Computed values

| Crystal | Space group | Functional | Remark | Net moment [μB per atom] |
|---|---|---|---|---|
| Ni3RhGa4 | R3, no. 146 | r²SCAN | - | 0.00 |
| NaMnSi2O6 | C2/c, no. 15 | HSE06 | the magnetic order is undecided | 0.40 |